Computed values

[r²SCAN+rVV10] single Co adatom on the Cu_0.75Ge_0.25 top layer of Cu(111) (remark: this method missed its lab check on metal adatoms; the added element's arrangement is assumed): adsorption energy from the free atom (negative if bound) = -2.845 eV
[DFT-PBEsol] Ir/graphene (single adatom) at 1.5% biaxial tension (remark: the same calculation in r2SCAN+rVV10 missed its lab check on metal adatoms): adsorption energy from the free atom (negative if bound) = -2.071 eV